First-principles data

crystal; system; theory; kinetic energy of the Ti along the normal (at 6.19 fs) [eV]; kinetic energy of the Ti along the normal (at 12.76 fs) [eV]; kinetic energy of the Ti along the normal (at 18.77 fs) [eV]; kinetic energy of the Ti along the normal (at 27.25 fs) [eV]; kinetic energy of the Ti along the normal (at 37.78 fs) [eV]; kinetic energy of the Ti along the normal (at 48.25 fs) [eV]
O/TiN(100) at a coverage of 8.4 atoms/nm² on the initially bare surface; recoil ejection of Ti from the surface, Ti given 19.31 eV along the outward surface normal, 1 Ti-N and 4 Ti-O bonds to the rest of the surface, Δz = 0.25 Å below the highest atom, 0.71 nm² cell, 0 K, single run; r2SCAN molecular dynamics; 17.78; 15.25; 11.87; 7.92; 5.13; 3.91